Calculated properties

scalar-relativistic r2SCAN predicts that an isolated pair of neutral Co and Ba atoms (lowest electronic state found, classical scattering by the repulsive part of the potential, Co striking Ba at rest, by laboratory energy) (remark: not checked against measurements) has a nuclear stopping cross section per target atom at a projectile energy of 143 eV of 246 eV Å², a nuclear stopping cross section per target atom at a projectile energy of 429 eV of 486 eV Å², a nuclear stopping cross section per target atom at a projectile energy of 1429 eV of 923 eV Å² and a nuclear stopping cross section per target atom at a projectile energy of 4287 eV of 1470 eV Å².
r2SCAN-D4//ωB97X-D3(BJ) gives the gas-phase reaction HfCpCl3 + cyclo[NHSiH2NHSiH2] → Hf(NHSiH2NHSiH2(cyclo[CHCHCHCHCH]))Cl3 (second reactant: a molecular model of a silazane ring of two Si; surface modeled: silicon nitride) (remark: not checked against measurements; another of the model's groups binds in the highest saddle, which may lie too low; a structure keeps a stray imaginary mode) a Δ‡H at 298 K (singlet PES, referenced to separated reactants) of 68.6 kJ mol⁻¹.
r2SCAN+rVV10 predicts that a surface Al atom (bonded to 6 Ru and Al, and to O of the adsorbate; 0.1 Å above the adsorbate-free surface's top heavy atom) beside intact adsorbed Ti(OMe)4 on clean (110) surface of RuAl (surface coverage 1.00 nm⁻²) has a min. Al-Ru bond distance of 2.58 Å, an Al-Ru bond length (max) of 2.67 Å, an interatomic distance between bonded Al atoms of 2.95 Å and a bond length between surface Al and adsorbate O of 1.87 Å.
r²SCAN gives SnO$_{2}$ (P42/mnm) with a substitutional phosphorus concentration of 1.7×10²¹ cm⁻³ (6.25% of the tin positions) (periodic charge-neutral doping, pristine r2SCAN lattice constants) (remark: not checked against measurements) a Δ$_{SOC}$(E$_{F}$ − E$_{C}$) for the undoped host with rigid bands at the same electron concentration n of -0.001 eV.
r2SCAN-D4//PBE0-D3(BJ) gives the gas-phase reaction Ru(CO)4(CNMe) → Ru(CO)4 + CNMe (CNMe: methyl isocyanide) (remark: this method missed its lab check) a bond-breaking enthalpy at 298 K of 172.2 kJ mol⁻¹.
r2SCAN+rVV10 predicts that initially bare α-Al2O3(0001), after replacing 7.3 O per nm² by 2 F each (1.37 nm² cell) (remark: a rebuilt layer, which a real surface needn't reach) has an average Bader charge before modification on lifted surface Al bonded to 3 added F of 2.55 e and a final mean Bader charge on lifted surface Al with 3 bonds to added F of 2.61 e.
ωB97M-V//PBE0-D3(BJ) gives the gas-phase reaction Pt(MeCp)Me3 + NH3 → PtMe3(NH2) + MeCpH (remark: not checked against measurements) a ΔH(298 K) of reaction of 171.1 kJ mol⁻¹, a Gibbs energy change on reaction at 298 K and 1 bar of 158 kJ mol⁻¹, a Gibbs energy change on reaction at 500 K and 1 bar of 149 kJ mol⁻¹ and a Gibbs energy change on reaction at 700 K and 1 bar of 139 kJ mol⁻¹.
r²SCAN predicts that the Be–H complex (Be$_{In}$–H$_{i}$) in zinc-blende InP (charge 0, C3v symmetry, local vibrational mode: the 6th highest of 7 found about its light atoms, 2-fold degenerate, in a phonon gap) (remark: further local modes may be missing) has a kinetic energy fraction of the mode localised on the largest contributor of the 3 P neighbours at 2.17 Å from the defect Be of 0.21, a fraction of the mode's kinetic energy on a P atom 2.17 Å from the defect's Be atom (2nd largest fraction among 3 such atoms) of 0.20, a mode KE fraction on one P at 2.17 Å from defect Be (3rd highest of 3 values) of 0.20 and a proportion of the vibrational mode's kinetic energy localised on the beryllium of the defect of 0.12.